DFT results

dissociation of adsorbed Mo(OH)Cl4 into adsorbed MoCl4 and OH on the Si-terminated (112) surface of tetragonal MoSi2 / optB88-vdW//rev-vdW-DF2 (remark: the same calculation in rev-vdW-DF2 missed its lab check; no saddle was found on the path; further bonds break past the saddle) / forward barrier on the proposed reaction coordinate, measured from the adsorbed reactant 0.00 eV
CH3CCH2(ads) → CH3CCH(ads) + H(ads) on the Mo(110) surface / rev-vdW-DF2 (remark: this method missed its lab check; no saddle, as the path falls straight to the products; the top lies below the separated reactants or products) / forward barrier on the proposed reaction coordinate, measured from the adsorbed reactant -0.04 eV
loss of one O atom from adsorbed RuO4 to the Ru(0001) surface, leaving RuO3* and O*, at an oxygen precoverage of 5.9 atoms per nm², 1.02 nm² surface supercell / optB88-vdW//rev-vdW-DF2 (remark: the same calculation in rev-vdW-DF2 missed its lab check on clean surfaces' barriers; a bond is so stretched that an adsorbate may be little more than its pieces; an adsorbed state may be short-lived; a ligand has nearly left the adsorbed molecule; no saddle was found on the path) / forward barrier on the proposed reaction coordinate, measured from the adsorbed reactant 0.00 eV
surface reaction Ir(cyclo[C(CHCH3)CHCHCHCH])(chd)(ads) → Ir(chd)(ads) + cyclo[C(CHCH3)CHCHCHCH](ads) on Ir(211), chd: 1,3-cyclohexadiene / RPBE//rev-vdW-DF2 (remark: an earlier saddle may be higher; no saddle, and the path may rise further) / forward barrier on the proposed reaction coordinate, measured from the adsorbed reactant 0.28 eV
the reaction Al(CH3CH(CH2)CH3)2(CH2CHCH2)* → Al(CH3CH(CH2)CH3)2* + CH2CHCH2* on Al/Co-terminated CoAl(110) / r2SCAN+rVV10//rev-vdW-DF2 (remark: the same calculation in rev-vdW-DF2 missed its lab check; a bond is so stretched that an adsorbate may be little more than its pieces; the program warned about an electronic state; no saddle, as the path falls straight to the products; the slab's lower magnetic state isn't used) / forward barrier on the proposed reaction coordinate, measured from the adsorbed reactant 0.08 eV
scission of surface-bound RhCl(PF3)2 into surface-bound RhCl(PF3) and PF3 on Rh(111) predosed with Cl to 2.5 atoms/nm², 1.57 nm² surface supercell / r2SCAN+rVV10//rev-vdW-DF2 (remark: the same calculation in rev-vdW-DF2 missed its lab check on clean surfaces' barriers; it may split as it lands; no saddle, as the path falls straight to the products; the slab's lower magnetic state isn't used; the top lies below the separated reactants or products) / forward barrier on the proposed reaction coordinate, measured from the adsorbed reactant -0.10 eV
reaction W(Cp)* → W* + (Cp)* on W(110) / r2SCAN+rVV10//rev-vdW-DF2 (remark: the same calculation in rev-vdW-DF2 missed its lab check; no saddle, and the path may rise further) / forward barrier on the proposed reaction coordinate, measured from the adsorbed reactant 0.14 eV
H atom transfer from adsorbed AlH(CH3)2F to the Al-terminated Al3Ta(110) surface, leaving Al(CH3)2F* / RPBE//rev-vdW-DF2 (remark: an earlier saddle may be higher; no saddle was found on the path; the top lies below the separated reactants or products) / forward barrier on the proposed reaction coordinate, measured from the adsorbed reactant 0.44 eV